First-principles data

Formula & Case & Method & Remark & Integral reaction energy at this coverage, averaged from zero coverage [eV] & Average reaction energy from 2.0 per nm² to this coverage [eV] \\
\hline
initially bare GaN(10-10), after adsorbing 3.0 HBr per nm² & reaction HBr(g) → HBr(surface, split or whole), 0.99 nm² cell & rev-vdW-DF2//r2SCAN+rVV10 & not checked against measurements & -3.07 & -2.85 \\